Computed values

We ran r²SCAN on SnGeSi₂ (P2₁/m, monoclinic) and found that its ρ is 4.14 g/cm3, its energy relative to competing phases is 31 meV/atom and its cohesive energy Ec is 4.09 eV atom⁻¹.

We ran r²SCAN on Zn₃RuO₄ (zinc ruthenium oxide) (I4/mmm, tetragonal) and found that its incompressibility is 205 GPa.

We ran r²SCAN+rVV10 on FeP₃N₆ (P4₃2₁2, tetragonal) and found that its ρ is 3.25 g/cm3, its energy relative to competing phases is 9 meV/atom and its cohesive energy Ec is 4.83 eV atom⁻¹.

We ran r²SCAN+rVV10 on B₂AsP (I4̄2d, tetragonal) and found that its cell volume per atom is 12.6 Å^3/atom.